Formula & Case & Method & Remark & Activation energy for reaction out of the adsorbed state from the Arrhenius equation at 400 °C [eV] & log10 of the first-order pre-exponential factor for reaction of the adsorbed species in s⁻¹ at 400 °C & lg(k/s⁻¹) for the reaction starting from the adsorbed state, 400 °C & Decadic logarithm of the reverse reaction rate constant, k in s⁻¹, at 400 °C & log10 of the reactive uptake coefficient at 400 °C \\
\hline
amorphous Al2O3 with 7.2 OH per nm² & reaction O-H* + MoO2Cl2 → O-MoO2Cl* + HCl at a full inhibitor layer of butylamine (bound by BuNH2 + OH* → C4H10N* + H2O; 3.6 per nm²), 1.11 nm² cell, gas at 10 Pa & transition-state theory on r²SCAN+rVV10 & not checked against measurements; an unconfirmed saddle; one patch of a glass that a learned potential made; the slab has a lower form; with estimated vibrations & 0.67 & 13.2 & 8.2 & 11.9 & -2.3 \\